Computed values

With r²SCAN, we obtain for GaN (P63mc) with Ge on 2.08% of the N sites (9.2×10²⁰ cm⁻³) (periodic array of neutral dopants, at the undoped r2SCAN lattice, no spin-orbit coupling) (remark: not checked against measurements; the valence band edge is ill-defined) a theoretical mean energy of the in-gap dopant band (minority spin, VBM = 0) of 0.97 eV, a theoretical minimum energy E_min of the impurity-derived minority-spin gap states (vs. VBM) of 0.75 eV, a theoretical upper limit of the minority-spin band of impurity gap states above the valence-band maximum (VBM) of 1.13 eV, an occupation of the minority-spin impurity band in the band gap of 67 %, a Ge site-projected character of the minority-spin impurity band (IB) within the bandgap of 29 % and a weight on the first coordination shell of Ge of the minority-spin impurity band (IB) within the bandgap of 24 %. Calculations on Be/Sn co-substituted wurtzite GaN with cation-site fractions of 25% Be and 25% Sn (σ = 0, single SQS configuration, Ga24Be12Sn12N48) with r2SCAN+rVV10 yield a N effective coordination number of 3.8 and an average length of bonds to N of 1.925 Å. Calculations on the gas-phase reaction MgCp(NHMe) → MgCp + NHMe with ωB97M-V//PBE0-D3(BJ) (remark: not checked against measurements) yield a BDE_298 of 315.1 kJ mol⁻¹, a ΔG_r at 298 K and 1 bar of 272 kJ mol⁻¹, a ΔG_r at 500 K and 1 bar of 241 kJ mol⁻¹ and a ΔG_r at 700 K and 1 bar of 210 kJ mol⁻¹. Calculations on NCS⁻(aq) (singlet; ligand, in any protonation state: thiocyanate) with ωB97M-V/SMD//B3LYP-D4 with 12 explicit outer waters yield an average total IAO charge on the outer-sphere water molecules of -0.21 e. With HSE06 ΔSCF on r2SCAN+rVV10 geometries, we obtain for a surface Zn atom (bonded to 3 O, and to O of the adsorbate; 1.6 Å below the adsorbate-free surface's top heavy atom) beside intact adsorbed acetic acid on clean surface of InGaZnO4 in the amorphous phase (adsorbed at an areal density of 0.86/nm²) (remark: its lab check passed, but had no case like this; one small patch, and a learned potential made the glass; its calibration, in a metal, may not carry over; at best metastable, as a reacted form is lower) a Zn 2p3/2 core ionization energy (relative to the vacuum level of the surface with no adsorbate, calibrated using one experimental peak) of 1027.56 eV. With GGA-PBEsol, we obtain for wurtzite Al0.75Sc0.25N doped with Zn on 18.8% of cation sites and charge-compensated by vacancies on 6.25% of the N sites (unstressed single-domain crystal, disorder represented by a single Al27Sc12Zn9N45 quasirandom cell) (remark: the same calculation in r2SCAN+rVV10 missed its lab check) a piezoelectric coefficient d33 of 24.5 pm/V, a piezoelectric coefficient d31 of -8.5 pm/V, a piezoelectric coefficient d15 of -2.9 pm/V and an effective d33,f of a film clamped by its substrate, along c of 13.59 pm/V. Calculations on the etch step (*N)2(*NH)SiCl + HCl(g) → (*N)2SiCl2···*NH2 (HCl adding across the Si-N back bond (to *NH)) on β-Si3N4(0001) with 6.0 Cl and 6.0 NH per nm² (1.50 nm² cell) with r2SCAN+rVV10 yield a Si-Cl distance at the transition state (a bond that the reaction forms) of 2.62 Å, a N-H distance at the transition state (a bond that the reaction forms) of 1.05 Å and a scissile Cl–H bond length in the transition structure of 2.06 Å. With scalar-relativistic MP2, we obtain for an isolated pair of neutral Cu and Nb atoms (lowest electronic state found, relative to the separate atoms) (remark: not checked against measurements) a two-body interaction energy at 0.7 Å separation of 555.4 eV, a two-body interaction energy at 0.8 Å separation of 316.0 eV, a two-body interaction energy at 0.9 Å separation of 188.3 eV, a two-body interaction energy at 1.5 Å separation of 9.916 eV, a two-body interaction energy at 1.6 Å separation of 5.868 eV and a two-body interaction energy at 1.8 Å separation of 1.705 eV. With optB88-vdW//rev-vdW-DF2, we obtain for the decomposition of surface-bound NHNH to surface-bound NHN and hydrogen adatom on Mo(110) (remark: the same calculation in rev-vdW-DF2 missed its lab check) an E_a from the adsorbed reactant of 1.21 eV and an E_TS relative to the gas-phase reactant of -2.45 eV. With PBEsol + Landauer transport, we obtain for Ru-site Ta in the Σ5 (310)/[001] symmetric tilt GB of RuAl with the CsCl structure (3.55 at/nm² of solute) (remark: the same calculation in r2SCAN missed its lab check on pure metals' clean boundaries; may not be converged) a solute-induced increase in specific grain boundary resistance of 0.59 fΩ m², an ASR (area-specific resistance) of 2.84 fΩ m², an average electron reflection coefficient of 78.8 % and a ballistic Landauer conductance per unit area of 0.2777 ×10¹⁵ S/m². Calculations on the chromium–bromine neutral-atom pair in isolation (head-on impact, CM-frame energies, lowest electronic state obtained) with scalar-relativistic Hartree-Fock (remark: not checked against measurements) yield a closest-approach distance at 1 eV of 1.862 Å, a closest-approach distance at 3 eV of 1.773 Å, a closest-approach distance at 10 eV of 1.581 Å, a closest-approach distance at 30 eV of 1.336 Å, a closest-approach distance at 100 eV of 1.044 Å and a closest-approach distance at 300 eV of 0.801 Å. Calculations on Al on the Si site in N2OSi2 (Cmc21) (charge 0, spin 1/2, about C1 symmetry, nucleus: O with 1 Si at 1.59 Å and 1 Al at 1.69 Å, 2.88 Å from the atom with the most spin) with HSE yield a ¹⁷O isotropic hyperfine coupling constant of 0.23 MHz, an anisotropic part b of the ¹⁷O hyperfine interaction (A∥ = a_iso + 2b) of -2.83 MHz, an electric quadrupole interaction constant eQV_zz/h of O-17 of -3.33 MHz, a nuclear quadrupole coupling asymmetry η of 0.04, a spin density integrated over the atom's Voronoi cell of 0.014 electrons and a l = 1 component of the spin population in the atom's PAW sphere of 0.013 electrons.